Simulation summary

With r²SCAN+D3(BJ), we obtain for C10H6Br2AgI4N2 (space group P-1, triclinic) (remark: doubtful: a missing or small moment may come from starting with too little spin, or none) an electronic density of states near the Fermi level (within about 0.4 eV) of 0.114 states/eV per atom.
With HISS, we obtain for Fe4MnPd3 (space group P4/mmm, tetragonal) a magnetization M of 2.2 μB per atom.